With PET-OMat-S (machine-learned potential), we obtain for PtCu2Ru3Zr3Sc3 in Imm2 a Voigt–Reuss–Hill shear modulus of 46.23 GPa, a Young's modulus (Voigt–Reuss–Hill average) of 124.7 GPa, a highest Gamma-point phonon wavenumber of the calculated cell of 261.3 cm⁻¹, a mixing enthalpy with respect to F-43m ScZrRuPt and F-43m ScZrRuCu of -4.606 meV atom⁻¹, an isotropic Poisson ratio (VRH) of 0.349 and a longitudinal wave speed c_L in a polycrystal of 4.914 km/s.